r2SCAN predicts that YMg3Ag (P21/m) has an E_form of -0.15 eV atom⁻¹.

r2SCAN+rVV10 gives FrCeCuTe3 (Cmcm) an E_form of -1.13 eV atom⁻¹.

r2SCAN gives LaY5In3 (P63/mcm) an E_form of -0.49 eV atom⁻¹.

r2SCAN+U predicts that K6MnF12 (R-3) has an E_form of -2.59 eV atom⁻¹.

r2SCAN predicts that Y3HfAs4 (Cmmm) has an E_form of -1.64 eV atom⁻¹.

r2SCAN gives Sc2Mg8Ag (P4/mmm) an E_form of -0.04 eV atom⁻¹.

r2SCAN predicts that LaRh2Si (Cmcm) has an E_form of -1.07 eV atom⁻¹.

r2SCAN gives PdPtBi2 (P-3m1) an E_form of -0.29 eV atom⁻¹.

r2SCAN predicts that WFeRuZn (F-43m) has an E_form of 0.04 eV atom⁻¹.

r2SCAN+rVV10 predicts that KPdUSe3 (Cmcm) has an E_form of -1.28 eV atom⁻¹.

r2SCAN predicts that NaBiSiS4 (P21/c) has an E_form of -0.84 eV atom⁻¹.

r2SCAN gives TiCo4Ga3 (I4/mmm) an E_form of -0.34 eV atom⁻¹.

r2SCAN gives Zr2Rh2Al (Immm) an E_form of -0.85 eV atom⁻¹.

r2SCAN gives CaRh3Si2 (Imma) an E_form of -0.99 eV atom⁻¹.

r2SCAN+rVV10 predicts that Ba8Bi4OF2 (I4/mmm) has an E_form of -2.05 eV atom⁻¹.

r2SCAN+U predicts that Y2CoO5 (Pnma) has an E_form of -2.78 eV atom⁻¹.

r2SCAN predicts that Sc8GeSe4S3 (R-3m) has an E_form of -1.85 eV atom⁻¹.

When MnF3 (C2/c) is measured, the formation enthalpy is -1071.1 kJ/mol (298 K). r2SCAN+U gives manganese trifluoride (P42/mnm) an E_form of -2.73 eV atom⁻¹.

r2SCAN gives Rb2MgBe2Se4 (C2/m) an E_form of -1.22 eV atom⁻¹.

r2SCAN gives NaIn(SeO4)2 (C2/m) an E_form of -1.18 eV atom⁻¹.

As measured, CdSeO4(H2O) (phase not stated) has a formation enthalpy of -943.05 kJ/mol (298.15 K, solution calorimetry). r2SCAN predicts that CdSeO4·H2O (P21/c) has an E_form of -1.03 eV atom⁻¹.

r2SCAN gives Zr6IrBi2 (P-62m) an E_form of -0.58 eV atom⁻¹.

r2SCAN predicts that Sr3PtAg (Cmmm) has an E_form of -0.45 eV atom⁻¹.

r2SCAN gives SrGeF (R-3m) an E_form of -2.37 eV atom⁻¹.

r2SCAN gives Y4Mg5In (C2/m) an E_form of -0.21 eV atom⁻¹.

r2SCAN predicts that WMoFeB2 (Imm2) has an E_form of -0.39 eV atom⁻¹.

r2SCAN predicts that Sr2Sc2Si2O (I4/mmm) has an E_form of -1.46 eV atom⁻¹.

r2SCAN predicts that Zr2CuIn (I4/mmm) has an E_form of -0.28 eV atom⁻¹.

r2SCAN+U gives MgNiGe2O6 (C2/c) an E_form of -2.01 eV atom⁻¹.

r2SCAN gives Li4Mg2HgTl (P-4m2) an E_form of -0.27 eV atom⁻¹.

r2SCAN+U predicts that KWF5 (C2/c) has an E_form of -2.87 eV atom⁻¹.

r2SCAN+rVV10 predicts that TeSe2 (C2) has an E_form of -0.01 eV atom⁻¹.